{"compound": "perovskite praseodymium scandate(010)", "system": "against: GaN", "method": "band alignment (HSE06, as a correction to r²SCAN)", "remark": "4f levels left out", "conduction-band discontinuity ΔE_C with respect to GaN (HSE06 hybrid functional) [eV]": 3.95, "hole barrier height Φ_h from GaN (HSE06) [eV]": -1.04, "HSE06 min(CBO, VBO) vs. GaN [eV]": -1.04}
{"compound": "Ba3O9W2(01-12)", "space_group": "R-3c, no. 167", "method": "band alignment (HSE06, as a correction to r²SCAN)", "conduction-band discontinuity ΔE_C with respect to GaN (HSE06 hybrid functional) [eV]": 1.21, "hole barrier height Φ_h from GaN (HSE06) [eV]": 0.72, "limiting band-offset barrier for carriers from GaN at the most stable face (HSE06) [eV]": 0.72}